DFT results

Crystal  Space group  Case  Functional  Remark  Result
amorphous InGaZnO_x (In/Ga/Zn molar ratio 1/2/1)  -  In atom (neighbours O at 2.07, 2.08, 2.28 and 2.40 Å; H at 1.81 Å; nearest metal Ga at 3.05 Å; 1.81 Å from the defect) at an O vacancy holding one H (charge +1; as H on metal; the missing O was bonded to 3 In and 1 Ga; nearest metals In at 1.9 Å, In at 2.5 Å, In at 2.6 Å, Ga at 2.7 Å and Zn at 3.0 Å)  r²SCAN  not checked against measurements; a learned potential made the glass; includes a lasting rearrangement of the glass; without the cell's charged background, about 0.2 eV higher per unit of positive charge; with the core hole its sign may differ  initial-state ΔBE(In 1s) vs. the In mean in the defect-free film 0.41 eV; defect-induced initial-state shift in the In 1s binding energy of the same atom 0.17 eV
fluorinated (-111) face of monoclinic-phase HfO2 carrying 18.3 fluorine atoms per square nanometer  -  C atom (in C2H6, which has no bond to the surface; bonded to 3 H and C; one of 2 alike) of reacted AlMe3 (split into CH3Al (on F) and C2H6 (with no bond to the surface)), at a coverage of 0.76/nm²  r²SCAN ΔSCF on r²SCAN+rVV10 geometries  its lab check passed, but had no case like this; the surface is metastable, as it has a lower form; other products may be lower  C 1s XPS peak position on a binding-energy scale zeroed at the adsorbate-free surface's vacuum level and calibrated with one measured line 290.76 eV
the reaction CH3OH* → CH3* + OH* on Al-terminated Al3Ti(110)  -  -  r²SCAN+rVV10//rev-vdW-DF2  the same calculation in rev-vdW-DF2 missed its lab check; may include the slab's own magnetism  activation energy from the adsorbed reactant 1.14 eV; transition-state energy relative to the gas-phase reactant 0.37 eV
ordinary bond between two Si atoms near the SiO2/Si(001) boundary in model 3  -  1.6 angstroms inside the silicon from interface 1  TASK  one site in one model; shallow levels aren't counted  single stable charge state over the full range of E_F in the Si gap 0.00 e
the reaction HCOOH* → CHOH* + O* on Ru(0001) precovered with 1.3 PhEt per nm²  -  1.59 nm² cell, PhEt: ethylbenzene  r²SCAN+rVV10//rev-vdW-DF2  the same calculation in rev-vdW-DF2 missed its lab check on clean surfaces' barriers; the clean surface's cell may differ in width  difference in gas-referenced transition-state energy between the covered and clean surfaces (covered − clean) 0.00 eV
WF5 adsorbed on the W (110) facet  -  -  optB88-vdW//rev-vdW-DF2  the same calculation in rev-vdW-DF2 missed its lab check on binding energies  harmonic-oscillator adsorption free energy at 10 Pa, 200 °C -2.36 eV; harmonic-oscillator adsorption free energy at 10 Pa, 300 °C -2.05 eV; harmonic-oscillator adsorption free energy at 10 Pa, 400 °C -1.74 eV
NiSi  Pnma  B migration by the interstitial mechanism  PBEsol on rescaled r²SCAN geometries  not checked against measurements; a lower path may have been missed  migration barrier for 3D diffusion without ZPE correction 1.62 eV; energy barrier to diffusion in 3D with zero-point vibrational energy from r2SCAN 1.63 eV
S-decorated O vacancy near the interface of amorphous SiO2 on amorphous InGaZnO4  -  in the amorphous InGaZnO4, 1.2 Å away from interface 2  r²SCAN  one site in one model; includes a wider rearrangement of the stack; a lower structure may be missing; not checked against measurements  energy gain on capture of a free S atom (positive if bound), Fermi level at the a-InGaZnO4 valence band maximum 2.39 eV; binding energy of S relative to a free S atom (positive if bound), Fermi level at midgap of amorphous InGaZnO4 3.90 eV
metal-ferroelectric-metal stack of (001)-oriented P4mm PbZr0.5Ti0.5O3 and Cu(001) electrodes at zero bias  -  17 cation planes thick, ending in PbO, ordered alloy, fcc Cu strained to fit the film, single domain  HSE06 band edges on the r²SCAN+rVV10 line-up  this method missed its lab check; an interface reacted  electron injection barrier at the electrode from which the polarization points away 1.29 eV; electron SBH at the interface on the head side of the polarization vector 1.23 eV; Schottky barrier for holes Φ_Bp (P away from the contact) 2.23 eV; depth of the valence-band maximum below the electrode Fermi level (P toward the interface) 2.29 eV
Cu  Fm-3m, no. 225  (11 9 -1) surface, miscut from (110), without reconstruction  PBEsol  not checked against measurements  work function 4.48 eV
aqueous cleavage of the Si-O bond of Si(OPO(OH)2)(OSiH3)2-OSiH3 (a cluster model of SiO2) by OH⁻  -  3 additional explicit water molecules, 1 M etchant, associative pathway, not the lowest path found  r²SCAN-D4/SMD//B3LYP-D4  this method missed its lab check  Gibbs free energy barrier at 25 °C (largest rise from the reactants or any preceding minimum) 50.8 kJ/mol
C2H4* → 2 CH2* on Si-terminated CoSi2(111)  -  -  rev-vdW-DF2  not checked against measurements  reaction energy with each species adsorbed separately -0.01 eV
Al3Hf  I4/mmm  jump of one host Al atom into a neighboring Al vacancy, 2.96 Å jump with fractional vector 0, -0.5, 0.25, from the 2b Al site to the 4d Al site, D022 structure  r²SCAN  not checked against measurements  migration barrier 0.77 eV; migration energy of the reverse jump, E_m,rev 1.27 eV
dissociative electron attachment to gas-phase SeO2(OH) producing SeO2⁻ and OH  -  -  ωB97M-V//ωB97X-D3(BJ)  not checked against measurements  reaction threshold energy from thermochemistry at 0 K -0.90 eV
hole-induced peroxide defect (self-trapped holes, net charge +2) in amorphous In-Ga-Zn oxide of atomic ratio In:Ga:Zn = 5:1:6  -  on atoms within a few Å of an O site at the top of the valence band, originally bonded to Zn at 1.89 Å, Zn at 1.93 Å, Zn at 1.95 Å, Zn at 2.04 Å, Fermi level at the conduction band minimum, against the perfect film  r²SCAN  a learned potential made the glass; not checked against measurements, and a related check on crystals missed; one site in one model; the holes would rather be in the valence band  defect formation energy E^f[X^q] for q = +2 2.59 eV
c-Si  -  complex formed by germanium on a lattice site and a hydrogen interstitial, spin magnetic moments of 0 and 1 μB in charge states +1 and 0, respectively  r²SCAN  one charge is never the lowest (negative U); such values missed their lab check  Franck–Condon relaxation energy in charge state +1 after a vertical transition from charge state 0 0.03 eV; S_HR in charge state +1, from the geometry of charge state 0 0.93; ħω_eff, charge state q = +1, along the +1/0 configuration coordinate 32 meV; Franck–Condon relaxation energy in charge state 0 after a vertical transition from charge state +1 0.03 eV; S_HR in charge state 0, from the geometry of charge state +1 0.88; ħω_eff, charge state q = 0, along the +1/0 configuration coordinate 31 meV